{"formula": "amorphous In-Ga-Zn oxide (In:Ga:Zn = 2:3:1)", "case": "In atom (bonded to 5 O and 1 H; to 6 O without the defect; 2.44 Å from the defect) at interstitial H (charge -1; as H on metal; nearest metals Zn at 1.7 Å, Zn at 2.0 Å, In at 2.4 Å, In at 2.8 Å and Ga at 3.6 Å)", "xc": "LAK on r2SCAN geometries", "remark": "such values missed their lab check, which had only other elements; a learned potential made the glass; usually not the lowest form at this charge; includes a lasting rearrangement of the glass", "quadrupole coupling C_Q of ¹¹⁵In [MHz]": 191}
{"formula": "non-crystalline In–Ga–Zn oxide with [In]:[Ga]:[Zn] = 3:1:1", "case": "In atom (bonded to 5 O; 2.64 Å from the defect) at interstitial H (charge +1; as a hydroxyl; nearest metals Ga at 2.4 Å, In at 2.6 Å, In at 2.7 Å, Zn at 2.8 Å and In at 3.0 Å)", "xc": "DFT-r2SCAN", "remark": "such values missed their lab check, which had only other elements; a learned potential made the glass", "quadrupole coupling C_Q of ¹¹⁵In [MHz]": 274, "field-gradient asymmetry η": 0.70}
{"formula": "amorphous In-Ga-O with In:Ga = 2:1", "case": "In atom (bonded to 5 O; to 6 O without the defect; 3.99 Å from the defect) at an O vacancy (charge +2; the missing O was bonded to 2 In and 2 Ga; nearest metals In at 2.1 Å, Ga at 2.2 Å, In at 2.2 Å, Ga at 2.5 Å and Ga at 3.7 Å)", "xc": "LAK on r2SCAN geometries", "remark": "such values missed their lab check, which had only other elements; a learned potential made the glass", "quadrupole coupling C_Q of ¹¹⁵In [MHz]": 352}
{"formula": "non-crystalline In–Ga–Zn oxide with [In]:[Ga]:[Zn] = 2:1:2", "case": "In atom (bonded to 5 O; to 6 O without the defect; 2.73 Å from the defect) at an O vacancy (charge +2; the missing O was bonded to 2 In, 1 Ga and 1 Zn; nearest metals Ga at 1.6 Å, Zn at 1.9 Å, In at 2.5 Å, In at 2.7 Å and In at 3.3 Å)", "xc": "DFT-r2SCAN", "remark": "such values missed their lab check, which had only other elements; a learned potential made the glass; includes a lasting rearrangement of the glass", "quadrupole coupling C_Q of ¹¹⁵In [MHz]": -177, "field-gradient asymmetry η": 0.61}
{"formula": "non-crystalline In–Ga–Zn oxide with [In]:[Ga]:[Zn] = 1:1:4", "case": "In atom (with a share of the trapped electrons; neighbours O at 2.07, 2.18, 2.41, 2.46 and 2.55 Å; nearest metal In at 2.94 Å; 3.82 Å from the defect) at interstitial H (charge -1; as a hydroxyl; nearest metals Zn at 2.5 Å, Zn at 2.5 Å, Zn at 2.5 Å, Zn at 2.8 Å and Ga at 3.2 Å)", "xc": "DFT-r2SCAN", "remark": "such values missed their lab check, which had only other elements; a learned potential made the glass; it may ionize in a larger cell; metals trap two of the electrons, and in HSE06 such forms are almost never as stable as charge +1", "quadrupole coupling C_Q of ¹¹⁵In [MHz]": -353, "field-gradient asymmetry η": 0.55}
{"formula": "non-crystalline In–Ga–Zn oxide with [In]:[Ga]:[Zn] = 10:1:1", "case": "In atom (with a share of the trapped electrons; neighbours O at 2.19, 2.19, 2.20 and 2.24 Å; nearest metal In at 3.01 Å; 2.76 Å from the defect) at interstitial H (charge -1; as a hydroxyl; nearest metals Ga at 2.7 Å, Zn at 2.7 Å, In at 2.8 Å, In at 3.0 Å and In at 3.2 Å)", "xc": "LAK on r2SCAN geometries", "remark": "such values missed their lab check, which had only other elements; a learned potential made the glass; it may ionize in a larger cell; metals trap two of the electrons, and in HSE06 such forms are almost never as stable as charge +1; includes a lasting rearrangement of the glass", "quadrupole coupling C_Q of ¹¹⁵In [MHz]": -192, "field-gradient asymmetry η": 0.50}
{"formula": "amorphous In-Zn-O with In:Zn = 1:2", "case": "In atom (bonded to 6 O; 2.87 Å from the defect) at interstitial H (charge +1; as a hydroxyl; nearest metals Zn at 2.3 Å, In at 2.5 Å, In at 2.6 Å, In at 2.8 Å and In at 2.9 Å)", "xc": "DFT-r2SCAN", "remark": "such values missed their lab check, which had only other elements; a learned potential made the glass", "quadrupole coupling C_Q of ¹¹⁵In [MHz]": 213, "field-gradient asymmetry η": 0.61}
{"formula": "amorphous In-Ga-O with In:Ga = 1:2", "case": "In atom (bonded to 6 O; to 7 O without the defect; 2.45 Å from the defect) at an O vacancy (charge +2; the missing O was bonded to 2 In and 2 Ga; nearest metals In at 2.0 Å, Ga at 2.3 Å, Ga at 2.4 Å, In at 2.5 Å and In at 3.5 Å)", "xc": "DFT-r2SCAN", "remark": "such values missed their lab check, which had only other elements; a learned potential made the glass", "quadrupole coupling C_Q of ¹¹⁵In [MHz]": -150, "field-gradient asymmetry η": 0.74}
{"formula": "amorphous In-Zn-O with In:Zn = 5:1", "case": "In atom (bonded to 6 O at 2.12 to 2.34 Å) (the highest in coupling of 3 such), pristine structure from quench run 4", "xc": "LAK on r2SCAN geometries", "remark": "such values missed their lab check, which had only other elements; a learned potential made the glass", "quadrupole coupling C_Q of ¹¹⁵In [MHz]": 215}
{"formula": "non-crystalline In–Ga–Zn oxide with [In]:[Ga]:[Zn] = 3:1:2", "case": "In atom (with a share of the trapped electrons; neighbours O at 2.10, 2.20, 2.33 and 2.42 Å; nearest metal In at 2.78 Å; 1.88 Å from the defect) at an O vacancy (charge 0; the missing O was bonded to 3 In and 1 Ga; nearest metals In at 1.9 Å, In at 2.1 Å, In at 2.3 Å, Ga at 2.9 Å and Zn at 3.3 Å)", "xc": "DFT-r2SCAN", "remark": "such values missed their lab check, which had only other elements; a learned potential made the glass", "quadrupole coupling C_Q of ¹¹⁵In [MHz]": -363, "field-gradient asymmetry η": 0.32}
{"formula": "amorphous In-Zn-O with In:Zn = 1:1", "case": "In atom (bonded to 5 O; 3.28 Å from the defect) at interstitial H (charge +1; as a hydroxyl; nearest metals Zn at 2.3 Å, Zn at 2.3 Å, Zn at 2.6 Å, Zn at 2.9 Å and In at 3.0 Å)", "xc": "HSE06 on r2SCAN geometries", "remark": "such values missed their lab check, which had only other elements; a learned potential made the glass", "quadrupole coupling C_Q of ¹¹⁵In [MHz]": -162}
{"formula": "amorphous InGaZnO4 quenched at 270 K/ps", "case": "In atom (bonded to 7 O; 3.67 Å from the defect) at an O vacancy with one H 3.0 Å away (charge -1; as H on metal; the missing O was bonded to 1 In, 1 Ga and 1 Zn; the metals nearest to the vacant site are Zn at 1.6 Å, In at 2.0 Å, Ga at 2.5 Å, Zn at 3.1 Å and Zn at 3.5 Å)", "xc": "HSE06 on r2SCAN geometries", "remark": "such values missed their lab check, which had only other elements; a learned potential made the glass; it may ionize in a larger cell; metals trap two of the electrons, and in HSE06 such forms are almost never as stable as charge +1; includes a lasting rearrangement of the glass; the sign means little, as η is near 1", "quadrupole coupling C_Q of ¹¹⁵In [MHz]": 111}
{"formula": "amorphous In-Ga oxide (In:Ga = 1:5)", "case": "In atom (bonded to 6 O; to 5 O without the defect; 3.71 Å from the defect) at an O vacancy (charge 0; the missing O was bonded to 3 Ga; nearest metals Ga at 1.5 Å, Ga at 1.5 Å, Ga at 3.4 Å, Ga at 3.7 Å and Ga at 3.7 Å)", "xc": "DFT-r2SCAN", "remark": "such values missed their lab check, which had only other elements; a learned potential made the glass; includes a lasting rearrangement of the glass", "quadrupole coupling C_Q of ¹¹⁵In [MHz]": 187, "field-gradient asymmetry η": 0.85}
{"formula": "amorphous In-Zn-O with In:Zn = 2:1", "case": "In atom (bonded to 6 O; 3.61 Å from the defect) at an O vacancy holding two H (charge 0; as two H on metals; the missing O was bonded to 1 In and 2 Zn; nearest metals Zn at 2.0 Å, In at 2.1 Å, Zn at 2.3 Å, In at 3.4 Å and In at 3.4 Å)", "xc": "DFT-r2SCAN", "remark": "such values missed their lab check, which had only other elements; a learned potential made the glass; the sign means little, as η is near 1", "quadrupole coupling C_Q of ¹¹⁵In [MHz]": 165, "field-gradient asymmetry η": 0.92}
{"formula": "amorphous In-Ga oxide (In:Ga = 3:1)", "case": "In atom (bonded to 5 O; to 6 O without the defect; 2.77 Å from the defect) at an O vacancy holding one H (charge +1; as H on metal; the missing O was bonded to 4 In; nearest metals In at 1.9 Å, In at 2.3 Å, In at 2.6 Å, In at 2.8 Å and In at 3.3 Å)", "xc": "HSE06 on r2SCAN geometries", "remark": "such values missed their lab check, which had only other elements; a learned potential made the glass", "quadrupole coupling C_Q of ¹¹⁵In [MHz]": -402}
{"formula": "amorphous In-Ga-O with In:Ga = 1:1", "case": "In atom (bonded to 5 O; 3.69 Å from the defect) at an O vacancy (charge 0; the missing O was bonded to 2 In and 1 Ga; nearest metals Ga at 1.6 Å, In at 2.0 Å, In at 2.3 Å, In at 3.6 Å and In at 3.7 Å)", "xc": "DFT-r2SCAN", "remark": "such values missed their lab check, which had only other elements; a learned potential made the glass", "quadrupole coupling C_Q of ¹¹⁵In [MHz]": -162, "field-gradient asymmetry η": 0.49}
{"formula": "non-crystalline In–Ga–Zn oxide with [In]:[Ga]:[Zn] = 5:1:3", "case": "In atom (bonded to 6 O; 2.82 Å from the defect) at interstitial H (charge -1; as a hydroxyl; nearest metals Zn at 2.5 Å, Zn at 2.8 Å, In at 2.8 Å, In at 2.8 Å and Zn at 2.8 Å)", "xc": "DFT-r2SCAN", "remark": "such values missed their lab check, which had only other elements; a learned potential made the glass; it may ionize in a larger cell; metals trap two of the electrons, and in HSE06 such forms are almost never as stable as charge +1; includes a lasting rearrangement of the glass", "quadrupole coupling C_Q of ¹¹⁵In [MHz]": 295, "field-gradient asymmetry η": 0.32}
{"formula": "amorphous In-Ga-Zn oxide (In:Ga:Zn = 1:2:1)", "case": "In atom (bonded to 6 O; 3.53 Å from the defect) at interstitial H (charge -1; as a hydroxyl; nearest metals Ga at 2.4 Å, Ga at 2.5 Å, In at 3.1 Å, Ga at 3.3 Å and Ga at 3.3 Å)", "xc": "DFT-r2SCAN", "remark": "such values missed their lab check, which had only other elements; a learned potential made the glass; metals trap two of the electrons, and in HSE06 such forms are almost never as stable as charge +1; includes a lasting rearrangement of the glass", "quadrupole coupling C_Q of ¹¹⁵In [MHz]": -202, "field-gradient asymmetry η": 0.14}
{"formula": "non-crystalline In–Ga–Zn oxide with [In]:[Ga]:[Zn] = 3:2:1", "case": "In atom (bonded to 5 O; 3.67 Å from the defect) at interstitial H (charge +1; as a hydroxyl; nearest metals In at 2.5 Å, Zn at 2.5 Å, Zn at 2.8 Å, In at 2.9 Å and In at 3.0 Å)", "xc": "DFT-r2SCAN", "remark": "such values missed their lab check, which had only other elements; a learned potential made the glass", "quadrupole coupling C_Q of ¹¹⁵In [MHz]": -230, "field-gradient asymmetry η": 0.79}
{"formula": "amorphous In2O3", "case": "In atom (bonded to 6 O; 3.96 Å from the defect) at interstitial H (charge +1; as a hydroxyl; nearest metals In at 2.6 Å, In at 2.7 Å, In at 3.1 Å, In at 3.3 Å and In at 3.4 Å)", "xc": "LAK on r2SCAN geometries", "remark": "such values missed their lab check, which had only other elements; a learned potential made the glass; includes a lasting rearrangement of the glass", "quadrupole coupling C_Q of ¹¹⁵In [MHz]": -181}
{"formula": "amorphous In-Ga-Zn oxide (In:Ga:Zn = 5:1:6)", "case": "In atom (bonded to 6 O; 3.82 Å from the defect) at an O vacancy holding two H (charge +2; as one H on metal and a hydroxyl; the missing O was bonded to 1 In and 2 Zn; nearest metals Zn at 1.9 Å, Zn at 2.0 Å, In at 2.2 Å, Zn at 2.7 Å and Zn at 3.1 Å)", "xc": "LAK on r2SCAN geometries", "remark": "such values missed their lab check, which had only other elements; a learned potential made the glass", "quadrupole coupling C_Q of ¹¹⁵In [MHz]": 106}
{"formula": "amorphous In-Zn oxide (In:Zn = 1:5)", "case": "In atom (bonded to 4 O; to 5 O without the defect; 2.54 Å from the defect) at an O vacancy (charge 0; the missing O was bonded to 2 In and 2 Zn; nearest metals In at 1.2 Å, Zn at 2.0 Å, In at 2.5 Å, Zn at 2.7 Å and Zn at 3.6 Å)", "xc": "HSE06 on r2SCAN geometries", "remark": "such values missed their lab check, which had only other elements; a learned potential made the glass", "quadrupole coupling C_Q of ¹¹⁵In [MHz]": -256}
{"formula": "amorphous In-Ga-Zn oxide (In:Ga:Zn = 1:3:2)", "case": "In atom (bonded to 4 O; 2.91 Å from the defect) at interstitial H (charge -1; as H on metal; nearest metals Ga at 1.8 Å, Zn at 1.8 Å, Zn at 2.8 Å, In at 2.9 Å and Ga at 3.1 Å)", "xc": "DFT-r2SCAN", "remark": "such values missed their lab check, which had only other elements; a learned potential made the glass; usually not the lowest form at this charge", "quadrupole coupling C_Q of ¹¹⁵In [MHz]": -214, "field-gradient asymmetry η": 0.44}